* a-Si$_{3}$N$_{4}$ surface bearing 4.3 NH$_{2}$ groups and 4.3 NH groups per nm², reaction N-H* + Si2H6 → N-SiH3* + SiH4, 1.16 nm² surface unit cell: ωB97M-V//r2SCAN+rVV10 (remark: not checked against measurements; its edge-sharing tetrahedra may be unusually reactive; one patch of a glass that a learned potential made; the slab has a lower form) reaction energy (from the separated reactants to the adsorbed products) -1.12 eV, reaction energy (from the separated reactants to the separated products) -0.85 eV, desorption energy of the gaseous product 0.27 eV
* amorphous SiO$_{2}$ surface with an OH density of 4.1 nm⁻², reaction O-H* + BuCN → O-(BuCN·H)* (BuCN = pentanenitrile), 1.45 nm² surface unit cell: optB88-vdW//r2SCAN+rVV10 (remark: not checked against measurements; one patch of a glass that a learned potential made; the slab has a lower form) reaction energy (from the separated reactants to the adsorbed products) -0.46 eV
* *C$_{2}$H$_{4}$ → *CH$_{2}$CH + *H on Mo(110) predosed with oxygen to 8.0 atoms nm⁻², 1.12 nm² surface supercell: optB88-vdW//rev-vdW-DF2 (remark: not checked against measurements; the layer rearranges into a higher form than its reference, and a lower one may exist) reaction energy (each species adsorbed separately) 0.19 eV
* elementary step cyclo[C(CHCH$_{2}$)CCCHCH]* + O* -> cyclo[C(CHCH)CCCHCH]* + OH* on the Ru(10$\bar{1}$5) surface: r2SCAN+rVV10//rev-vdW-DF2 (remark: not checked against measurements) reaction energy (each species adsorbed separately) 0.10 eV
* 4H-SiC(0001) with each outermost Si atom capped by a single OH, reaction OH* + aniline → NHPh* + H2O, 0.98 nm² surface unit cell: rev-vdW-DF2//r2SCAN+rVV10 (remark: not checked against measurements; on the hexagonally stacked one of this polytype's two terraces) reaction energy (from the separated reactants to the adsorbed products) 0.72 eV, reaction energy (from the separated reactants to the separated products) 1.27 eV, reaction energy (from the separated reactants to the separated products, with the surface annealed) 1.17 eV, desorption energy of the gaseous product 0.54 eV
* otherwise clean Si(001)-2×1, strained by +1.5% in its plane, reaction Cl* + H* → HCl(g) (recombinative desorption) at neighbouring atoms of two dimers in one row (Si-Cl and Si-H), 2.44 nm² cell: r2SCAN+rVV10 (remark: not checked against measurements) reaction energy (to the separated products) 2.87 eV
* Co(CH$_{2}$CHCH)* → Co* + CH$_{2}$CHCH* on the Co(0001) surface: optB88-vdW//rev-vdW-DF2 (remark: this method puts whole depositions too far uphill) reaction energy (each species adsorbed separately) -0.07 eV
* surface decomposition of SiCl$_{2}$F* to SiCl$_{2}$* + F* on the Si termination of tetragonal-phase MoSi$_{2}$(112): RPBE//rev-vdW-DF2 (remark: not checked against measurements) reaction energy (each species adsorbed separately) 0.00 eV
* dissociation of cyclo[CH$_{2}$CH$_{2}$CH$_{2}$CHCH$_{2}$CH$_{2}$CHCH]* into COD* and H* on the Rh(111) surface, cod: 1,5-cyclooctadiene: RPBE//rev-vdW-DF2 (remark: not checked against measurements) reaction energy (each species adsorbed separately) -0.24 eV
* the reaction AlH2(acac)* → AlH(acac)* + H* on Cu(111), acac: acetylacetonate: optB88-vdW//rev-vdW-DF2 (remark: this method puts whole depositions too far uphill) reaction energy (each species adsorbed separately) -0.28 eV
* the reaction SiCH2CHCH2* → CH2CHCH2* + Si* on Si-terminated IrSi(011) (axes b < a < c): r2SCAN+rVV10//rev-vdW-DF2 (remark: not checked against measurements) reaction energy (each species adsorbed separately) -0.10 eV
* methyl-terminated OSG (SiCOH) with Me/Si ≈ 0.67 (Si$_{27}$C$_{18}$O$_{45}$H$_{54}$ cell), reaction Si-O + H2 → Si-H + H-O of one molecule with one Si-O bond, lowest located in a site search for this bond type: r2SCAN+rVV10 (remark: this method missed its lab check on reaction energies; the glass is a bond-switching model) reaction energy (from the free gas and the empty glass, negative if favourable) 0.84 eV